compound; case; functional; remark; enthalpy at 298 K relative to the separated reactants [kJ/mol]
the reactant complex of the gas-phase abstraction MoHCp(CO)3 + O → MoCp(CO)3 + OH; triplet; r2SCAN-D4//ωB97X-D3(BJ); not checked against measurements; -161.7
prereaction complex for the ligand exchange TaH(CH3)2Cl2(g) + BH3(g) → TaH2(CH3)Cl2(g) + BH2CH3(g); spin singlet; r2SCAN-D4//ωB97X-D3(BJ); not checked against measurements; -152.6
reactant complex of the gas-phase protolysis Nb(N(CH3)2)5 + CH3CH(CH3)OH → Nb(CH3CH(CH3)O)(N(CH3)2)4 + HN(CH3)2; spin singlet; PW6B95-D3(BJ)//ωB97X-D3(BJ); not checked against measurements; -29.1
gas-phase adduct of NbCl5 with CH3SH preceding protonolysis to Nb(CH3S)Cl4 and HCl; spin singlet; ωB97M-V//ωB97X-D3(BJ); not checked against measurements; -67.1
an intermediate of the gas-phase ligand exchange HfH2(CH3O)2 + BH3 → HfH3(CH3O) + BH2OCH3; singlet, with both the old and the new bonds; PBE0-D3(BJ)//ωB97X-D3(BJ); not checked against measurements; -129.1
reactant complex of the gas-phase ligand exchange YCp3 + Al(CH3)3 → Y(CH3)Cp2 + Al(CH3)2Cp; spin singlet; ωB97M-V//ωB97X-D3(BJ); not checked against measurements; -43.7
the reactant complex of the gas-phase oxidative addition Ru(tmm)(CO)2 + PH3 → RuH(PH2)(tmm)(CO)2; "singlet; tmm: trimethylenemethane"; r2SCAN-D4//ωB97X-D3(BJ); not checked against measurements; -168.9
initial complex formed between CoCl2 and SiH2Cl2 in the gas phase before the oxidative-addition step that yields Co(SiH2Cl)Cl3; multiplicity = 4; ωB97M-V//ωB97X-D3(BJ); not checked against measurements; -37.2
reactant adduct of the vapor-phase abstraction step Al(CH3)2Cl + Br → Al(CH2)(CH3)Cl + HBr; in the doublet electronic state; PBE0-D3(BJ)//ωB97X-D3(BJ); not checked against measurements; -128.1
reactant complex of the gas-phase abstraction Pt(CH3)2(cod) + F → Pt(CH2)(CH3)(cod) + HF; "doublet; cod: 1,5-cyclooctadiene"; ωB97M-V//ωB97X-D3(BJ); not checked against measurements; -190.9
the product complex of the gas-phase abstraction Al(CH3CH(CH3)O)(CH3)2 + NH2 → Al(CH3CH(CH2)O)(CH3)2 + NH3; doublet; ωB97M-V//ωB97X-D3(BJ); not checked against measurements; -118.7
initial complex formed between MoBr4 and CH3OH in the gas phase before the oxidative-addition step that yields MoH(CH3O)Br4; multiplicity = 3; r2SCAN-D4//ωB97X-D3(BJ); not checked against measurements; -63.6
product complex for the gas-phase ligand-exchange reaction ZrCl4 + Ga(CH3)3 → Zr(CH3)Cl3 + Ga(CH3)2Cl; spin singlet; ωB97M-V//ωB97X-D3(BJ); not checked against measurements; -50.6
product complex for the gas-phase ligand-exchange reaction NbH3F2 + AlH3 → NbH4F + AlH2F; spin singlet; r2SCAN-D4//ωB97X-D3(BJ); not checked against measurements; -147.8
the reactant complex of the gas-phase abstraction Sb(N(CH3)2)3 + NH2 → Sb(CH3NCH2)(N(CH3)2)2 + NH3; doublet; PW6B95-D3(BJ)//ωB97X-D3(BJ); not checked against measurements; -77.3
reactant complex of the gas-phase protolysis Ni(tmeda)ClF + HF → Ni(tmeda)F2 + HCl; "triplet; tmeda: tetramethylethylenediamine"; r2SCAN-D4//ωB97X-D3(BJ); not checked against measurements; -78.3
the reactant complex of the gas-phase ligand exchange Ni(CH2CHCH2)Cp + Ga(CH3)3 → Ni(CH3)Cp + Ga(CH2CHCH2)(CH3)2; singlet; PBE0-D3(BJ)//ωB97X-D3(BJ); not checked against measurements; -21.5
reactant complex (RC) of NiCl2 + CH3CH(CH3)OH → Ni(CH3CH(CH3)O)Cl + HCl, a gas-phase protolysis; multiplicity = 3; r2SCAN-D4//ωB97X-D3(BJ); not checked against measurements; -99.1
the product complex of the gas-phase ligand exchange MoO2F2 + TiCl4 → MoO2ClF + TiCl3F; singlet; ωB97M-V//ωB97X-D3(BJ); not checked against measurements; -29.9
gas-phase adduct of Ga(CH3)3 with CH3CH2OH preceding protonolysis to Ga(CH3CH2O)(CH3)2 and CH4; spin singlet; PW6B95-D3(BJ)//ωB97X-D3(BJ); not checked against measurements; -48.3
intermediate of the gas-phase reaction Ru(C2H5)Cp(CO)2 + Si(O)(OSiH3)2 → Ru(OSi(OSiH3)2(CH2CH3))Cp(CO)2; "singlet, in which the incoming O or N is bound to a CO's carbon; second reactant: a molecular model of a silanone, which is an Si=O; surface modeled: silica"; PBE0-D3(BJ)//ωB97X-D3(BJ); not checked against measurements; -134.6
the reactant complex of the gas-phase ligand exchange Cu(hfac)(cod) + AlH3 → CuH(cod) + AlH2(hfac); "singlet; cod: 1,5-cyclooctadiene, hfac: hexafluoroacetylacetonate"; ωB97M-V//ωB97X-D3(BJ); not checked against measurements; -70.8
reactant complex of the gas-phase abstraction Ru(CH2CHCH2)2(cod) + OH → Ru(cyclo[CH2CH2CHCHCH2CHCHCH])(CH2CHCH2)2 + H2O; "doublet; cod: 1,5-cyclooctadiene"; PBE0-D3(BJ)//ωB97X-D3(BJ); not checked against measurements; -3.6
product complex for the gas-phase ligand-exchange reaction Sn(CH3)2Cl2 + Al(CH3)3 → Sn(CH3)3Cl + Al(CH3)2Cl; spin singlet; ωB97M-V//ωB97X-D3(BJ); not checked against measurements; -130.3
reactant complex (RC) of NiCl2 + CH3C(O)OH → Ni(CH3C(O)O)Cl + HCl, a gas-phase protolysis; multiplicity = 3; PBE0-D3(BJ)//ωB97X-D3(BJ); not checked against measurements; -110.5
the product complex of the gas-phase ligand exchange MoO2(C2H5)Cl + Zn(C2H5)2 → MoO2(C2H5)2 + Zn(C2H5)Cl; singlet; PBE0-D3(BJ)//ωB97X-D3(BJ) (ωB97X-V for some structures); not checked against measurements; -103.0
product complex of the gas-phase abstraction Cu(Me-amd) + O → Cu(CH3NC(CH3)NCH2) + OH; "triplet; Me-amd: N,N'-dimethylacetamidinate"; PW6B95-D3(BJ)//ωB97X-D3(BJ); not checked against measurements; -362.7
reactant complex of the gas-phase ligand exchange Ir(Me-amd)(CO)2 + Al(CH3)3 → Ir(CH3)(CO)2 + Al(Me-amd)(CH3)2; "singlet; Me-amd: N,N'-dimethylacetamidinate"; PBE0-D3(BJ)//ωB97X-D3(BJ); not checked against measurements; -84.2
the product complex of the gas-phase ligand exchange RhCl3 + SiH2Cl2 → RhHCl2 + SiHCl3; singlet; r2SCAN-D4//ωB97X-D3(BJ); "not checked against measurements; a ground state's spin is unsure"; -214.7
gas-phase adduct of RhCl3 with HBr preceding protonolysis to RhBrCl2 and HCl; spin singlet; PW6B95-D3(BJ)//ωB97X-D3(BJ); "not checked against measurements; a ground state's spin is unsure"; -48.0
gas-phase adduct of MoO2I2 with H2O2 preceding protonolysis to MoO2(OOH)I and HI; spin singlet; ωB97M-V//ωB97X-D3(BJ); not checked against measurements; -34.6
the reactant complex of the gas-phase abstraction Si(CH3)3(N(CH3)2) + Cl → Si(CH2)(CH3)2(N(CH3)2) + HCl; doublet; r2SCAN-D4//ωB97X-D3(BJ); not checked against measurements; -124.2